DFT results

We ran HLE17 on CaZrCo$_2$ in #123 and found that its spin polarisation near the Fermi level is -1.21 % and its largest local spin magnetic moment μ$_{spin}$ is 1.288 Bohr magnetons. We ran DFT-PBEsol on MnOsAl in P4/nmm and found that its bulk modulus B is 253 GPa. We ran DFT-PBEsol on TaV2MoS6 in R3 (at 5 GPa) and found that its DOS near E$_F$ (about ±0.2 eV) is 0.660 states/eV per atom. We ran DFT (LDA) on PbSn$_4$O$_9$ in #5 and found that its calculated energy band gap is 2.35 eV. When ZnInGaZrN$_4$ in #6 is calculated with HISS+SOC, the mean atomic volume is 13.3 Å3/atom. We ran PET-OMat-S (machine-learned potential) on NiSn2Pb2 in Immm (remark: doubtful: the cell and its end members may not have kept one structure) and found that its E$_{mix}$ (ref. NiSn$_4$ and NiPb$_4$, both I4/mmm) is -10.13 meV/atom. When In$_2$AlNAs$_2$ in #156 is calculated with r2SCAN+SOC, the ΔH$_f$ is -0.31 eV/atom. We ran DFT (LDA) on B3N2P in R32 and found that its mean atomic volume is 12.0 Å3/atom. When PdNiSn$_4$ in #123 is calculated with DFT-HSE06, the calculated energy band gap is 0.00 eV. When Pt$_3$TeS$_3$Se$_2$ in #156 is calculated with r2SCAN+D3(BJ), the mean atomic volume is 20.1 Å3/atom. When 4H-silicon carbide in #186 (P63mc symmetry prior to optimization) is calculated with DFT-r2SCAN, the bulk modulus B is 228 GPa. In experiments on it, the bulk modulus is 220 GPa (4H, 300 K). When CaTa$_2$O$_6$ (calcium metatantalate) in #12 is calculated with DFT-PBEsol, the calculated density is 6.727 g/cc, the average nearest-neighbor distance is 1.924 Å, the lattice constant b is 3.812 Å, the unit cell dimension c is 7.225 Å, the β (conventional cell) is 116.3 degrees and the mean separation ⟨d⟩ between tantalum and its 5 closest neighbors is 1.971 Å. We ran DFT-r2SCAN on Cd$_4$S$_3$Te in #8 and found that its calculated energy band gap is 0.85 eV. We ran DFT-PBEsol on Ta$_7$W in #65 and found that its DOS near E$_F$ (about ±0.2 eV) is 1.158 states/eV per atom, its G$_H$ is 72.92 GPa, its Hill Young's modulus E$_H$ is 196.9 GPa, its ν$_H$ is 0.350, its longitudinal acoustic velocity (polycrystalline average) is 4.268 km/s and its transverse sound velocity v$_t$ of the polycrystalline aggregate is 2.051 km/s. When Al$_6$PAs$_2$Sb$_3$ in #156 is calculated with DFT-PBEsol, the Debye temperature Θ$_D$ from the average sound velocity is 327.3 K. We ran DFT-PBEsol on scheelite strontium tungstate (+1.5% [110] uniaxial strain) and found that its mean atomic volume is 14.5 Å3/atom. We ran PET-MAD-S 1.6 (machine-learned potential) on CsBrF$_2$ in #166 and found that its wavenumber of the lowest-lying optical phonon at the Brillouin zone centre (negative if imaginary) is 72.64 cm-1. We ran OFR2 on Ga$_3$Al$_4$As$_7$ in #160 (remark: doubtful: it includes the strain energy of another functional's geometry) and found that its ΔH$_f$ is -0.48 eV/atom. When InAl$_3$Sb$_4$ in #160 (cell parameters taken from GaAl$_3$Sb$_4$) is calculated with DFT-r2SCAN, the wavenumber of the lowest-lying optical phonon at the Brillouin zone centre (negative if imaginary) is 32.33 cm-1. We ran LDA (VWN) on cubic perovskite BaNbO$_3$ in #221 and found that its DOS near E$_F$ (about ±0.2 eV) is 0.243 states/eV per atom. We ran PET-OMat-S (machine-learned potential) on YAu$_2$Si$_2$ in #139 and found that its wavenumber of the lowest-lying optical phonon at the Brillouin zone centre (negative if imaginary) is 45.82 cm-1. We ran DFT-r2SCAN on SiGe$_3$ in #166 and found that its mean atomic volume is 22.1 Å3/atom. We ran DFT-r2SCAN on Pd$_2$Cu$_3$ in #12 and found that its intrinsic resistivity at 300 K is 2.8 uOhm cm. When pyrite-type SiN$_2$ (biaxial ε$_∥$ = +1.2%, (001) plane) is calculated with PBE0, the calculated minimum direct band gap is 7.982 eV. When Ta$_2$NbPd in #123 is calculated with DFT-HSE06, the wavenumber of the lowest-lying optical phonon at the Brillouin zone centre (negative if imaginary) is 90.14 cm-1. When Ga$_4$AlN$_2$As$_3$ in #160 (cell parameters taken from Ga$_4$AlN$_2$P$_3$) is calculated with DFT-HSE06, the calculated energy band gap is 0.00 eV. We ran DFT-PBEsol on Mg$_2$CdZnSe$_4$ in #115 (biaxial ε$_∥$ = -1%, (110) plane) and found that its total (electronic + ionic) dielectric constant is 8.8. When Cu$_2$AlGa$_3$O$_8$ in #166 is calculated with v2-sregTM, the DOS near E$_F$ (about ±0.4 eV) is 0.406 states/eV per atom, the spin polarisation near the Fermi level is -87.81 % and the largest local spin magnetic moment μ$_{spin}$ is 0.655 Bohr magnetons. We ran WC on Mo3Rh5 in Amm2 (remark: doubtful: the average over energy may be far from the value at the Fermi level itself, and can even change the other way) and found that its DOS near E$_F$ (about ±0.2 eV) is 0.842 states/eV per atom. We ran DFT-r2SCAN on TiB3N4 in Pm and found that its calculated density is 3.646 g/cc, its average nearest-neighbor distance is 1.544 Å, its cell length a is 4.396 Å, its lattice constant b is 2.585 Å, its unit cell dimension c is 5.464 Å and its β (conventional cell) is 91.05 degrees. We ran HSE12s on HgCd$_3$S$_2$Te$_2$ in #156 and found that its mean atomic volume is 30.2 Å3/atom. When NiCu$_4$Sn in #216 is calculated with DFT-PBEsol, the calculated density is 9.249 g/cc, the average nearest-neighbor distance is 2.522 Å, the cell length a is 6.767 Å and the mean distance d$_{avg}$ of the 16 nearest atoms from the Ni site is 2.836 Å.